RPBE//rev-vdW-DF2 gives the bond scission of adsorbed Al(CH3)3Cl that gives Al(CH3)3* and Cl* on molybdenum (111) (remark: no saddle, as the path falls straight to the products) a peak energy of the proposed reaction pathway with respect to the adsorbed reactant of 0.20 eV.
r²SCAN+rVV10//rev-vdW-DF2 predicts that the reaction Mo(CH3NCH2)(N(CH3)2)3* → Mo(N(CH3)2)3* + CH3NCH2* on Si-terminated hexagonal MoSi2(10-11) (remark: the same calculation in rev-vdW-DF2 missed its lab check; no saddle, as the path falls straight to the products) has a peak energy of the proposed reaction pathway with respect to the adsorbed reactant of 0.10 eV.